* short-circuited capacitor of tetragonal P4mm KNbO3(001) with TiC(001) electrodes, 17 cation planes thick, ending in KO, rock-salt TiC strained to fit the film, abrupt single-domain model, at the interface that the polarization points toward: r²SCAN+rVV10 (remark: not checked against measurements; the electrode is strained by up to 8.1%) areal density of contacts from the film's O to the electrode's Ti 6.3 per nm², shortest length of contacts from the film's O to the electrode's Ti 1.93 Å, mean length of contacts from the film's O to the electrode's Ti 1.93 Å, areal density of contacts from the film's K to the electrode's Ti 31.7 per nm², shortest length of contacts from the film's K to the electrode's Ti 3.08 Å, mean length of contacts from the film's K to the electrode's Ti 3.40 Å
* short-circuited TiN(111)/Hf0.5Zr0.5O2(001)/TiN(111) capacitor with a polar Pca2_1 film and Ti-terminated electrodes, 8 cation planes thick, ordered alloy, rock-salt TiN strained to fit the film, abrupt single-domain model, polarization counted from cubic fluorite, with 1/2 O added for each outermost cation at its top interface, polarized away from the top interface, at the interface that the polarization points toward: r²SCAN+rVV10 (remark: not checked against measurements; the film became distorted at an interface; the film reconstructed here) areal density of contacts from the film's O to the electrode's Ti 22.7 per nm², shortest length of contacts from the film's O to the electrode's Ti 2.09 Å, mean length of contacts from the film's O to the electrode's Ti 2.19 Å, areal density of contacts from the film's Hf to the electrode's Ti 12.6 per nm², shortest length of contacts from the film's Hf to the electrode's Ti 2.86 Å, mean length of contacts from the film's Hf to the electrode's Ti 3.27 Å
* short-circuited TiN(111)/HfO2(001)/TiN(111) capacitor with a polar Pca2_1 film and Ti-terminated electrodes, 8 cation planes thick, rock-salt TiN strained to fit the film, abrupt single-domain model, polarization counted from cubic fluorite, at the interface that the polarization points toward: r²SCAN+rVV10 (remark: not checked against measurements) areal density of contacts from the film's O to the electrode's Ti 12.7 per nm², shortest length of contacts from the film's O to the electrode's Ti 1.98 Å, mean length of contacts from the film's O to the electrode's Ti 2.12 Å, areal density of contacts from the film's Hf to the electrode's Ti 28.0 per nm², shortest length of contacts from the film's Hf to the electrode's Ti 2.84 Å, mean length of contacts from the film's Hf to the electrode's Ti 3.30 Å